{"compound": "yttrium iridium silicide (YIrSi3)", "space_group": "I4mm", "system": "(100) surface, 8.3 Å film", "method": "MS-PBEl", "DOS near E_F (about ±0.2 eV) [states/eV per atom]": 0.384}
{"compound": "lanthanum gallium germanide (LaGa2Ge2)", "space_group": "P-3m1", "method": "HSE06", "theoretical bandgap [eV]": 0.0}
{"compound": "SrLaTeSe", "space_group": "R3m", "method": "r2SCAN+rVV10", "V/N [Å³/atom]": 32}
{"compound": "Al5P2AsSb2 (100)", "space_group": "Imm2", "system": "6.1 Å film", "method": "MS2", "remark": "doubtful: it includes the strain energy of another functional's geometry", "surface energy σ [J/m²]": 0.8}
{"compound": "TiAl3", "space_group": "I4/mmm", "system": "Au substituting for Al (site 5 of 5), 4.17% Au", "method": "optB88-vdW", "DOS near E_F (about ±0.4 eV) [states/eV per atom]": 0.444}
{"compound": "BeZn4Se3Te2 (100)", "space_group": "Imm2", "system": "4.0 Å film", "method": "HSE06", "electron affinity (EA) [eV]": 2.9}
{"compound": "titanium niobium nitride (Ti7NbN8)", "space_group": "R-3m", "method": "PET-OMat-S (machine-learned potential)", "c44 [GPa]": 170.4, "ν_H": 0.275}
{"compound": "indium aluminum phosphide (InAl2P3)", "space_group": "R3", "system": "neutral vacant P site (site 4 of 4), 48-atom cell, from the pure elements", "method": "HSE06", "remark": "doubtful: it includes the strain energy of another functional's geometry", "E_form [eV]": 4.4}
{"compound": "Sc5Co2Au", "space_group": "Fmmm", "system": "Ni substituting for Au, 1 in 4", "method": "optPBE-vdW", "remark": "doubtful: it includes the strain energy of another functional's geometry", "substitution energy E_sub [eV]": 1.0}
{"compound": "HfTiZr2Co2Si4", "space_group": "C222", "method": "r²SCAN", "DOS near E_F (about ±0.4 eV) [states/eV per atom]": 0.569, "spin polarization near E_F [%]": 26.51, "polycrystalline shear modulus in the Voigt-Reuss-Hill approximation [GPa]": 54.36, "polycrystalline Young's modulus (Hill) [GPa]": 145.0, "highest spin magnetic moment among all atomic sites [μB]": 1.361, "mixing energy relative to HfZrCoSi2 and TiZrCoSi2 in the I-4m2 structure [meV per atom]": 5.929}
{"compound": "Hf3NbC2Si2", "space_group": "P3m1", "system": "neutral Nb antisite on the Hf site (site 1 of 3), 32-atom cell, from the pure elements", "method": "r²SCAN", "E_form [eV]": 0.4}
{"compound": "FeRhCoGa intermetallic", "space_group": "F-43m", "system": "(110) surface, 6.2 Å film", "method": "optPBE-vdW", "DOS near E_F (about ±0.2 eV) [states/eV per atom]": 0.728, "spin polarization near E_F [%]": -44.56, "highest spin magnetic moment among all atomic sites [μB]": 2.969}
{"compound": "PbBi3Fe3TiO12", "space_group": "P1", "system": "neutral O vacancy (site 12 of 12), 40-atom cell, from the pure elements", "method": "r²SCAN", "remark": "not the ground state", "E_form [eV]": 4.3}
{"compound": "ZrSnS2Se2", "space_group": "Pmn2_1", "system": "ultrathin sheet, 2 layers", "method": "r2SCAN+D3(BJ)", "E_vac − E_VBM [eV]": 6.5}
{"compound": "platinum nickel sulfide (PtNiS4)", "space_group": "P-1", "method": "r2SCAN+rVV10", "theoretical bandgap [eV]": 0.0}
{"compound": "BaTiP2O8", "space_group": "P-3", "method": "LDA", "remark": "doubtful", "CBM effective mass [m_0]": 3.33}
{"compound": "Co2Ni intermetallic", "system": "(001)-cut slab, about 10 Å thick ({100} on the underlying cubic axes), with Ru for the outermost Co", "method": "HSEsol", "theoretical bandgap [eV]": 0.0}
{"compound": "nickel indium carbide (Ni6In2C)", "space_group": "Fm-3m", "system": "(111) surface, 13.0 Å film", "method": "HISS", "theoretical bandgap [eV]": 0.0}
{"compound": "Hg2SiS4 (100)", "space_group": "I-42m", "system": "8.7 Å film", "method": "PET-OMAD-S+D3(BJ) (machine-learned potential)", "surface energy σ [J/m²]": 0.5}
{"compound": "FeRh2In", "space_group": "Fm-3m", "system": "(110) surface, 4.4 Å film", "method": "r2SCAN+rVV10", "total magnetic moment per atom [μB per atom]": 1.1}
{"compound": "HfCoPtIn", "space_group": "R3m", "system": "neutral In vacancy, 32-atom cell, from the pure elements", "method": "HSE06", "remark": "doubtful: it includes the strain energy of another functional's geometry", "E_form [eV]": 3.5}
{"compound": "TiV6Mo5 intermetallic", "space_group": "Cmmm", "system": "(010) surface, 19.4 Å film", "method": "PBEsol", "DOS near E_F (about ±0.2 eV) [states/eV per atom]": 1.079}
{"compound": "Ir3Cu4Al3 intermetallic", "space_group": "P-1", "system": "Zn at the Cu position (next to 4 Al, 4 Cu and 3 Ir), 1 in 12", "method": "PBEsol", "lattice parameter a [angstrom]": 2.818, "lattice parameter b [angstrom]": 5.902, "lattice constant c [angstrom]": 8.558, "average nearest-neighbor distance at the 11-coordinate dopant site [angstrom]": 2.645, "relative variation of the volume per atom [%]": 0.607}
{"compound": "Eu3B2O6", "space_group": "R-3c", "system": "neutral vacant O site, 44-atom cell, from the pure elements", "method": "SevenNet-0 (machine-learned potential)", "E_form [eV]": 6.6}
{"compound": "Ga2SeTe2", "space_group": "Cc", "system": "As at the Se position, 1 in 6", "method": "TM", "total magnetization of the cell [μB]": 1, "highest spin magnetic moment among all atomic sites [μB]": 0.349}
{"compound": "tantalum niobium vanadium carbide (Ta3Nb2VC6)", "space_group": "C2/m", "system": "neutral vacant C site (site 2 of 2), 36-atom cell, from the pure elements", "method": "rev-vdW-DF2", "remark": "doubtful: it includes the strain energy of another functional's geometry", "E_form [eV]": 0.6}
{"compound": "GaBNP", "system": "In at the Ga position in a sheet, 1 in 8", "method": "r²SCAN", "substitution energy E_sub [eV]": 0.9}
{"compound": "W2Pt2AgAu intermetallic", "space_group": "Imma", "method": "PBEsol", "theoretical bandgap [eV]": 0.0}
{"compound": "Mg2Rh3In intermetallic", "space_group": "P4/mmm", "system": "Al at the In position, 1 in 4", "method": "PBEsol", "DOS near E_F (about ±0.4 eV) [states/eV per atom]": 0.489}
{"compound": "strontium phosphide (SrP2)", "space_group": "P2_1/c", "system": "(001) surface, 8.9 Å film", "method": "sX-LDA", "remark": "doubtful: the cells may differ in a second way, such as a distortion that only some of them made, so their differences needn't come from the stated change", "E_vac − E_VBM [eV]": 3.9}
{"compound": "Ag4CuIn intermetallic", "space_group": "Cm", "system": "neutral vacant In site (12-fold site), 36-atom cell, from the pure elements", "method": "OFR2", "remark": "doubtful: it includes the strain energy of another functional's geometry", "E_form [eV]": 0.7}
{"compound": "Ac2SH4", "space_group": "R-3m", "system": "neutral Ac vacancy, 49-atom cell", "method": "PBEsol", "remark": "doubtful", "total magnetization of the cell [μB]": 3}